Hf2 Nb1 Te6 [P$\bar{3}$1m] / HSE06+D3(BJ) / cell volume per atom: 26.2 Å^3/atom
AlNbO4 [P2/c], +2% biaxial strain in the (100) plane / DFT (LDA) / cell volume per atom: 10.1 Å^3/atom
Ag2ZnSiS4 [I-4] / PET-MAD-S 1.6 (machine-learned potential) / cell volume per atom: 20.8 Å^3/atom
Nb2 Pt1 Ta2 [Cm] / SG4 / cell volume per atom: 16.9 Å^3/atom
Br4 Li2 Pb1 [C2/m] / DFT-r2SCAN / cell volume per atom: 30.5 Å^3/atom
Al1 As3 N1 Sb3 [Cm] / DFT-PBEsol / cell volume per atom: 24.0 Å^3/atom
C2 Cs1 Cu1 [P4/mmm] / LDA+SOC / cell volume per atom: 25.9 Å^3/atom
Al1 Ba1 Ga1 Se4 [P4/nbm], (001) biaxial strain, ε = +0.75% / DFT-PBEsol / cell volume per atom: 28.5 Å^3/atom